{"formula": "amorphous In-Zn oxide (In:Zn = 1:3)", "case": "O atom (bonded to 1 In and 3 Zn; 2.89 Å from the defect) at an O vacancy holding two H (charge 0; as two H on metals; the missing O was bonded to 4 Zn; nearest metals Zn at 1.7 Å, Zn at 2.0 Å, Zn at 2.5 Å, Zn at 3.1 Å and Zn at 3.4 Å)", "xc": "HSE06 on r2SCAN geometries", "remark": "such values missed their lab check; a learned potential made the glass; includes a lasting rearrangement of the glass", "¹⁷O quadrupole coupling constant (C_Q) [MHz]": 3.09}
{"formula": "amorphous In-Ga-Zn oxide (In:Ga:Zn = 3:2:1)", "case": "O atom (bonded to 1 In and 2 Zn; 3.22 Å from the defect) at interstitial H (charge -1; as H on metal; nearest metals Ga at 1.7 Å, Zn at 1.7 Å, Ga at 2.4 Å, In at 2.9 Å and In at 2.9 Å)", "xc": "DFT (r2SCAN)", "remark": "such values missed their lab check; a learned potential made the glass; usually not the lowest form at this charge", "¹⁷O quadrupole coupling constant (C_Q) [MHz]": 5.59, "electric-field-gradient (EFG) asymmetry η": 0.56}
{"formula": "amorphous InGaO_x (In/Ga = 3/1)", "case": "O atom (bonded to 3 In at 2.05 to 2.12 Å), melt-quench model no. 5, without defects", "xc": "DFT (r2SCAN)", "remark": "such values missed their lab check; a learned potential made the glass", "¹⁷O quadrupole coupling constant (C_Q) [MHz]": 4.54, "electric-field-gradient (EFG) asymmetry η": 0.41}
{"formula": "amorphous In-Ga-Zn oxide (In:Ga:Zn = 2:1:3)", "case": "O atom (bonded to 1 In and 3 Zn; 3.39 Å from the defect) at an O vacancy (charge +2; the missing O was bonded to 2 In and 2 Zn; nearest metals In at 2.4 Å, In at 2.4 Å, Zn at 2.6 Å, Zn at 3.4 Å and Zn at 3.5 Å)", "xc": "LAK on r2SCAN geometries", "remark": "such values missed their lab check; a learned potential made the glass", "¹⁷O quadrupole coupling constant (C_Q) [MHz]": 1.69}
{"formula": "amorphous InGaO_x (In/Ga = 1/1)", "case": "O atom (bonded to 1 In and 2 Ga; 3.63 Å from the defect) at an O vacancy (charge 0; the missing O was bonded to 1 In and 2 Ga; nearest metals Ga at 1.4 Å, In at 1.9 Å, Ga at 2.2 Å, In at 3.6 Å and Ga at 3.7 Å)", "xc": "HSE06 on r2SCAN geometries", "remark": "such values missed their lab check; a learned potential made the glass", "¹⁷O quadrupole coupling constant (C_Q) [MHz]": 4.68}
{"formula": "amorphous Ga-Zn oxide (Ga:Zn = 2:1)", "case": "O atom (bonded to 2 Ga and 1 Zn; 3.38 Å from the defect) at an O vacancy holding one H (charge +1; as H on metal; the missing O was bonded to 2 Ga and 1 Zn; nearest metals Ga at 1.7 Å, Zn at 1.8 Å, Ga at 3.0 Å, Zn at 3.3 Å and Ga at 3.5 Å)", "xc": "LAK on r2SCAN geometries", "remark": "such values missed their lab check; a learned potential made the glass", "¹⁷O quadrupole coupling constant (C_Q) [MHz]": 5.00}
{"formula": "amorphous GaZnO_x (Ga/Zn = 1/1)", "case": "O atom (bonded to 1 Ga and 2 Zn; to 1 Ga and 3 Zn without the defect; 2.84 Å from the defect) at an O vacancy holding two H (charge +2; as one H on metal and a hydroxyl; the missing O was bonded to 2 Ga and 1 Zn; nearest metals Ga at 1.8 Å, Zn at 2.2 Å, Ga at 2.9 Å, Zn at 3.1 Å and Ga at 3.2 Å)", "xc": "DFT (r2SCAN)", "remark": "such values missed their lab check; a learned potential made the glass", "¹⁷O quadrupole coupling constant (C_Q) [MHz]": 5.00, "electric-field-gradient (EFG) asymmetry η": 0.84}
{"formula": "amorphous InZnO_x (In/Zn = 2/1)", "case": "O atom (bonded to 3 In and 1 Zn at 2.04 to 2.36 Å), melt-quench model no. 8, without defects", "xc": "DFT (r2SCAN)", "remark": "such values missed their lab check; a learned potential made the glass", "¹⁷O quadrupole coupling constant (C_Q) [MHz]": 3.10, "electric-field-gradient (EFG) asymmetry η": 0.38}
{"formula": "amorphous In-Ga oxide (In:Ga = 1:2)", "case": "O atom (bonded to 1 In and 2 Ga; 2.32 Å from the defect) at interstitial H (charge -1; as a hydroxyl; nearest metals Ga at 2.5 Å, Ga at 2.6 Å, In at 2.9 Å, In at 3.1 Å and Ga at 3.3 Å)", "xc": "LAK on r2SCAN geometries", "remark": "such values missed their lab check; a learned potential made the glass; it may ionize in a larger cell; metals trap two of the electrons, and in HSE06 such forms are almost never as stable as charge +1", "¹⁷O quadrupole coupling constant (C_Q) [MHz]": 6.09}
{"formula": "amorphous Ga-Zn oxide (Ga:Zn = 5:1)", "case": "O atom (bonded to 3 Ga and 1 Zn at 1.83 to 2.44 Å), defect-free, quenched sample 3", "xc": "DFT (r2SCAN)", "remark": "such values missed their lab check; a learned potential made the glass", "¹⁷O quadrupole coupling constant (C_Q) [MHz]": 4.25, "electric-field-gradient (EFG) asymmetry η": 0.35}
{"formula": "amorphous InGaO_x (In/Ga = 2/1)", "case": "O atom (bonded to 2 In and 1 Ga at 1.78 to 2.22 Å), melt-quench model no. 7, without defects", "xc": "HSE06 on r2SCAN geometries", "remark": "such values missed their lab check; a learned potential made the glass", "¹⁷O quadrupole coupling constant (C_Q) [MHz]": 5.76}
{"formula": "amorphous phase of InGaZnO4 (270 K/ps quench)", "case": "O atom (bonded to 2 In and 1 Ga; 3.76 Å from the defect) at an O vacancy with one H 2.7 Å away (charge -1; as H on metal; the missing O was bonded to 1 In, 1 Ga and 1 Zn; the metals nearest to the vacant site are In at 1.3 Å, Ga at 1.6 Å, Zn at 2.7 Å, In at 3.1 Å and Ga at 3.4 Å)", "xc": "HSE06 on r2SCAN geometries", "remark": "such values missed their lab check; a learned potential made the glass; metals trap two of the electrons, and in HSE06 such forms are almost never as stable as charge +1", "¹⁷O quadrupole coupling constant (C_Q) [MHz]": 5.02}